Calculated properties

Crystal & Symmetry & Case & Functional & Result & experimental value \\
\hline
ordered CdS$_{0.5}$Se$_{0.25}$Te$_{0.25}$ & No. 99 & - & rev-vdW-DF2 & density of states within about 0.2 eV of the Fermi level 0.125 states/eV per atom & - \\
MgSnBi2 & R3m & - & PBE & density of states within about 0.2 eV of the Fermi level 0.203 states/eV per atom; mean Fermi velocity 3.993 10⁵ m/s & - \\
MnFe2PdNi2 & Cm & - & LDA & density of states within about 0.2 eV of the Fermi level 1.080 states/eV per atom; spin polarisation near the Fermi level 16.18 %; largest spin moment on one atom 2.863 μB & - \\
Sr2ZrVS6 & P-3m1 & at 4.5 GPa & PBEsol & density of states within about 0.2 eV of the Fermi level 0.322 states/eV per atom & - \\
InGa$_2$PBi$_2$ & No. 119 & - & PBEsol+D3(BJ) & density of states within about 0.2 eV of the Fermi level 0.146 states/eV per atom & - \\
YO & F-43m & +2% biaxial strain in the (110) plane & PBEsol & density of states within about 0.2 eV of the Fermi level 0.792 states/eV per atom; mean Fermi velocity 3.831 10⁵ m/s; energy relative to the unstrained cell 8.619 meV/atom; mean in-plane stress, positive in tension 3.930 GPa & - \\
GaVC2 & No. 156 & +3.6% biaxial strain in the (0001) plane & r2SCAN & density of states within about 0.2 eV of the Fermi level 0.283 states/eV per atom & - \\
Pt2TaSi & Pmc21 & +1.5% uniaxial strain along [001] & PBE & density of states within about 0.2 eV of the Fermi level 0.507 states/eV per atom; energy relative to the unstrained cell 1.167 meV/atom; uniaxial stress, positive in tension 1.447 GPa & - \\
SnIn$_5$AuCo & No. 99 & pressurized to 1.5 GPa & r2SCAN & density of states within about 0.2 eV of the Fermi level 0.452 states/eV per atom; spin polarisation near the Fermi level -14.49 %; largest spin moment on one atom 0.970 μB & - \\
WNbO$_5$ & No. 38 & keeping the RuWO$_5$ lattice & vdW-DF-cx & density of states within about 0.2 eV of the Fermi level 0.361 states/eV per atom & - \\
ordered Zr$_{0.5}$Ti$_{0.5}$Si$_2$ & No. 22 & +2.4% strain applied along the [100] axis & SCAN & density of states within about 0.2 eV of the Fermi level 0.324 states/eV per atom; energy relative to the unstrained cell 7.255 meV/atom; uniaxial stress, positive in tension 6.332 GPa & - \\
B$_3$N$_2$As & No. 156 & keeping the B$_3$N$_2$P lattice & r2SCAN & density of states within about 0.2 eV of the Fermi level 0.076 states/eV per atom & - \\
NiCo$_2$Fe & No. 123 & - & r2SCAN & density of states within about 0.2 eV of the Fermi level 0.693 states/eV per atom; mean Fermi velocity 4.101 10⁵ m/s; spin polarisation near the Fermi level -64.09 %; largest spin moment on one atom 2.910 μB & - \\
CrB-type NiB & - & +1.5% axial strain along [001] at fixed cross-section & LDA & density of states within about 0.2 eV of the Fermi level 0.279 states/eV per atom; mean Fermi velocity 4.873 10⁵ m/s; energy relative to the unstrained cell 2.259 meV/atom; uniaxial stress, positive in tension 6.575 GPa & - \\
Ta & No. 229 & - & SCAN & density of states within about 0.2 eV of the Fermi level 1.280 states/eV per atom; mean Fermi velocity 6.349 10⁵ m/s & - \\
HfSe$_2$ & No. 164 & keeping the HfS$_2$ lattice & LDA & density of states within about 0.2 eV of the Fermi level 0.136 states/eV per atom & - \\
L12 CrPt3 & Pm-3m & - & r2SCAN & density of states within about 0.2 eV of the Fermi level 1.247 states/eV per atom; spin polarisation near the Fermi level 50.64 %; largest spin moment on one atom 3.087 μB & ordered moment 2.22 μB (for Cr, 300 K, ordered alloy) \\
SnAu$_2$Ag & No. 216 & - & r2SCAN & density of states within about 0.2 eV of the Fermi level 0.273 states/eV per atom; mean Fermi velocity 9.788 10⁵ m/s & - \\
GeTaCSn & No. 156 & - & r2SCAN & density of states within about 0.2 eV of the Fermi level 0.481 states/eV per atom; mean Fermi velocity 4.561 10⁵ m/s & - \\
MnCoB2 & Pmn21 & - & WC & density of states within about 0.2 eV of the Fermi level 0.490 states/eV per atom; spin polarisation near the Fermi level -46.76 %; largest spin moment on one atom 1.734 μB & - \\
Sn$_2$ScSrSi$_2$ & No. 38 & - & revTPSS & density of states within about 0.2 eV of the Fermi level 0.421 states/eV per atom & - \\
Zn$_3$Ge$_2$ & No. 127 & pressurized to 16 GPa & LDA & density of states within about 0.2 eV of the Fermi level 0.322 states/eV per atom & - \\
Pt$_3$HfSi$_4$ & No. 6 & +1.6% strain applied along the [100] axis & r2SCAN & density of states within about 0.2 eV of the Fermi level 0.444 states/eV per atom; energy relative to the unstrained cell 1.817 meV/atom; uniaxial stress, positive in tension 2.214 GPa & - \\
bcc Bi & - & - & r2SCAN+D3(BJ) & density of states within about 0.2 eV of the Fermi level 0.621 states/eV per atom; mean Fermi velocity 14.12 10⁵ m/s & - \\